Compound; Space group; System; Method; Result
InOOH-type ScO(OH); -; -; r²SCAN; electronic permittivity by r2SCAN 3.84
ThNCl; P4/nmm; temperature: 300; Boltzmann equation in PET-MAD, on a structure that the potential relaxed and DFT didn't; "share of the lattice thermal conductivity that is tunnelling between modes at 300 K by the Boltzmann equation in a learned potential 1 %; share of the heat-carrying phonons' scattering that is by four-phonon collisions at 300 K by the Boltzmann equation in a learned potential 9 %; free path beyond which half of the heat is carried at 300 K by the Boltzmann equation in a learned potential 20.7 nm"